Computed values

When Ag2PdSn (Pm) is calculated with PBE, the ⟨d_NN⟩ (Pd site, 12-fold coordination) is 2.947 Å. We ran PBEsol on PdNi7 (C2/m) and found that its ⟨d_NN⟩ (Pd site, 12-fold coordination) is 2.509 Å. We ran PBEsol on Pd3Fe (C2/m) and found that its ⟨d_NN⟩ (Pd site, 12-fold coordination) is 2.709 Å. We ran PBE on Pd7Cu3 (C2) and found that its ⟨d_NN⟩ (Pd site, 12-fold coordination) is 2.744 Å. We ran PBE on PtPdGeSi (P21) and found that its ⟨d_NN⟩ (Pd site, 12-fold coordination) is 2.976 Å.